Calculated properties

* uncharged aqueous species [MoO2(C6H5O2)2], distorted octahedral, singlet, ligand bound by 2 phenolic O and 2 phenolic OH, protonated at coordinated phenolic O ×2; ligand, in any protonation state: catecholate: ωB97M-V/SMD//B3LYP-D4 with no outer waters Wiberg bond order from Mo to the ligand's phenolic O 0.67, Wiberg bond order from Mo to the ligand's phenolic OH 0.16, Mo–oxo Wiberg bond index 1.74